a (001)-oriented B1 LiBr surface (slab thickness = 8.3 Å) was studied in HSE06@PBE, where its calculated band gap Eg equals 5.93 eV. When bulk LiBr (rock salt, Fm-3m) is measured, the band gap is 7.6 eV (mostly low-temperature values).